Q: What does r²SCAN give for Sr2Zn(OH)6 (P21/c)?
A: The calculated lowest direct bandgap is 4.18 eV.

Task: estimate the r2SCAN+U shifted to the HSE06 gap result for V2MnK2O7 (P-42_1m).
Answer: direct absorption edge (α = 1 μm⁻¹) 3.48 eV, calculated E_onset − E_g 0.01 eV, direct absorption edge (α = 10 μm⁻¹) 4.23 eV, direct absorption coefficient at 589 nm 0.00 per μm and maximum theoretical PV efficiency for a 0.5-micrometer-thick absorber (direct absorption only) 1.3 %

Q: What does r²SCAN give for CuPtSr2N (P4/mmm)?
A: The reflectivity for light of wavelength 450 nm is 47 %, the reflectivity for light of wavelength 550 nm is 44 %, the reflectivity for light of wavelength 633 nm is 42 % and the reflectivity for light of wavelength 650 nm is 42 %.

Task: estimate the r²SCAN result for CuSrAs2 (Cmcm).
Answer: bulk modulus B_0 69 GPa

Task: estimate the r²SCAN result for Rh3LaAs (I4mm).
Answer: ratio of absorption cross-section to particle volume for a small sphere suspended in water at wavelengths of 400 to 700 nm 14 μm²/μm³ and ratio of absorption cross-section to particle volume for a small sphere suspended in water at wavelengths of 700 to 1350 nm 4.2 μm²/μm³

Q: What does r2SCAN+rVV10 give for TlLi3Na2I6 (C2/m)?
A: The 6s orbital population per Tl atom (occupied states) is 2.0, the centroid of the occupied Tl 6s PDOS (E_VBM = 0) is -4.07 eV, the 6p orbital population per Tl atom (occupied states) is 1.1, the 5p orbital population per I atom (occupied states) is 5.6 and the centroid of the occupied I 5p PDOS (E_VBM = 0) is -1.93 eV.

Task: estimate the HSE06 result for MnVO(PO4) (P-1).
Answer: calculated lowest direct bandgap 3.15 eV

Task: estimate the r2SCAN+U result for MoTiCa2O6 (P-1).
Answer: elastic constant C11 287 GPa, elastic constant C12 152 GPa, elastic constant C13 101 GPa, elastic constant C22 309 GPa, elastic constant C23 104 GPa and elastic constant C33 357 GPa